Calculated properties

gas-phase reaction Ru(dmae)2 → Ru(dmae) + dmae, dmae: 2-dimethylaminoethoxo by a collision-limit estimate on r2SCAN-D4//PBE0-D3(BJ) (remark: not checked against measurements; a ground state's spin is unsure) -> log10 of an upper bound on the high-pressure rate constant in s⁻¹ (200 °C) -30.6, log10 of an upper bound on the high-pressure rate constant in s⁻¹ (300 °C) -21.5, log10 of an upper bound on the high-pressure rate constant in s⁻¹ (400 °C) -15.1
W in hcp Ru at the symmetric tilt grain boundary with boundary plane (11-24) and rotation axis [1-100], one solute atom per 0.65 nm² by RPBE (remark: the same calculation in r2SCAN missed its lab check) -> segregation energy from a substitutional site in bulk Ru (negative if bound) (most stable site) -0.08 eV
InGaZnO4 (amorphous, low density, 5.53 g/cm³), O atom (bonded to 1 In, 1 Ga and 1 Zn; 2.77 Å from the defect) at interstitial H (charge -1; as H on metal; nearest metals In at 1.7 Å, Ga at 2.9 Å, In at 2.9 Å, Ga at 3.4 Å and Ga at 3.5 Å) by LAK on r2SCAN geometries (remark: such values missed their lab check; a learned potential made the glass; usually not the lowest form at this charge; includes a lasting rearrangement of the glass) -> quadrupole coupling C_Q of ¹⁷O 4.63 MHz
a-SiO2 surface at a coverage of 4.1 OH/nm², band of the O-H stretch of hydrogen-bonded OH bonded to Si (the 3rd highest in wavenumber of 3 such; one mode per cell) at the reacting site after the step O-H* + Hf(NEtMe)4 → O-Hf(NEtMe)3* + HNEtMe, 1.5 nm² cell by rev-vdW-DF2 (remark: such values missed their lab check in r2SCAN+rVV10; one small patch, and a learned potential made the glass; the product may have lower forms) -> harmonic wavenumber 2168 cm-1
reaction Ru(acac)2(CO)* → Ru(acac)(CO)* + acac* on Ru/Si-terminated CsCl-type RuSi(110), acac: acetylacetonate by rev-vdW-DF2 -> Ru-O distance in the transition state (breaking bond) 2.54 Å, magnitude of the transition state's imaginary frequency (rigid slab) 71 cm-1, net Bader charge on the adsorbate in the transition state -1.44 e, zero-point correction to the forward barrier -0.06 eV
hexagonal N1 Ta1 (space group No. 187) by PBEsol + non-self-consistent spin-orbit coupling on rescaled r2SCAN geometries (remark: not checked against measurements) -> bulk ballistic conductance per area at 300 K (along [11-20]) 0.0190 ×10¹⁵ S/m²
W-terminated WC-type WC(0001) / fcc Ir(111) junction, listed from the bottom up, matched at 12:13 surface cells, strained by up to 1.5%, each crystal's close-packed rows turned from the last one's by 16° by r²SCAN (remark: an idealized interface) -> net Bader charge per area of the lower WC 6.5 e/nm², net Bader charge per area of the upper Ir -6.5 e/nm²
the reaction CH3NC(CH3)NC* → CH2NC(CH3)NC* + H* on Co/Si-terminated CoSi(100) by RPBE//rev-vdW-DF2 -> activation barrier from the adsorbed reactant 0.77 eV